Calculated properties

| crystal | space group | system | theory | result |
|---|---|---|---|---|
| BaCO3(11-20) slab | R3m, No. 160 | 10.8 Å thick film | PBE | surface energy σ 0.44 J/m^2 |
| InAlGa2O6 | P1 | neutral H interstitial, 30-atom cell, from the pure elements | PET-MAD-S 1.6 (machine-learned potential) | formation enthalpy 0.28 eV |
| Mg3SeTe2 | Immm, No. 71 | - | PBEsol | volume per atom 23.9 Å^3/atom |
| InScN2 | P4/mmm, No. 123 | - | r2SCAN | volume per atom 12.0 Å^3/atom |